| formula | method | remark | activation barrier from reactants adsorbed at infinite separation [eV] |
|---|---|---|---|
| surface reaction RuF₅(ads) + AlH₂(ads) → RuF₄(ads) + AlH₂F(ads) on Ru(0001) | optB88-vdW//rev-vdW-DF2 | the same calculation in rev-vdW-DF2 missed its lab check; further bonds break past the saddle | 0.08 |
| surface reaction CH3CH2OH* + Cl* ⟶ CH3CH2O* + HCl* on the Mo(110) slab | RPBE//rev-vdW-DF2 | - | 1.43 |
| surface reaction CH2C(O)CHCHCHCH* + O* ⟶ CH2C(O)CHCCHCH* + OH* on the Rh(111) slab | RPBE//rev-vdW-DF2 | - | 1.62 |